Computed values

* BaCdCo2O5 (No. 123): r²SCAN+U+rVV10 largest atomic moment 2.55 μB, magnetisation 0.00 T, size of the spin polarisation at Fermi level 0.0 %, lead of parallel spins over the best other order -57.4 meV per magnetic atom
* HgMn3O6 (P2/m): r²SCAN+U largest atomic moment 2.87 μB, magnetisation 0.87 T, size of the spin polarisation at Fermi level 89 %, lead of parallel spins over the best other order 8 meV per magnetic atom
* Ba2AgSbO6 (No. 225): r2SCAN (remark: the magnetic order is undecided) largest atomic moment 0.36 μB, magnetisation 0.00 T, size of the spin polarisation at Fermi level 0.0 %, lead of parallel spins over the best other order -0.9 meV per magnetic atom
* Cs2NaMoCl6 double perovskite: r²SCAN+rVV10 largest atomic moment 2.04 μB, magnetisation 0.00 T, lead of parallel spins over the best other order -5 meV per magnetic atom
* ferric hydroxide (No. 9): r²SCAN+rVV10 largest atomic moment 3.89 μB, magnetisation 0.00 T, lead of parallel spins over the best other order -215 meV per magnetic atom
* LiCuFeF6 (No. 3): r²SCAN+U largest atomic moment 4.04 μB, magnetisation 0.49 T, lead of parallel spins over the best other order -18 meV per magnetic atom
* Ca4FeO5 (No. 166): r²SCAN+U+rVV10 (remark: the magnetic order is undecided) largest atomic moment 3.55 μB, magnetisation 0.36 T, lead of parallel spins over the best other order 0.0 meV per magnetic atom
* CsFe2F5 (I4/mmm): r²SCAN+U largest atomic moment 3.41 μB, magnetisation 0.00 T, lead of parallel spins over the best other order -30 meV per magnetic atom
* V2FeSi2 (No. 127): r2SCAN largest atomic moment 2.67 μB, magnetisation 0.00 T, size of the spin polarisation at Fermi level 0.0 %, lead of parallel spins over the best other order -157.9 meV per magnetic atom
* MnBe (No. 221): r2SCAN largest atomic moment 2.79 μB, magnetisation 1.59 T, size of the spin polarisation at Fermi level 53 %, lead of parallel spins over the best other order 53 meV per magnetic atom
* Mn2Ir4ZnGa (No. 123): r2SCAN largest atomic moment 3.69 μB, magnetisation 0.00 T, size of the spin polarisation at Fermi level 0.0 %, lead of parallel spins over the best other order -95 meV per magnetic atom
* gadolinium monotelluride (No. 187): r2SCAN largest atomic moment 7.40 μB, magnetisation 1.52 T, size of the spin polarisation at Fermi level 22 %, lead of parallel spins over the best other order 65.3 meV per magnetic atom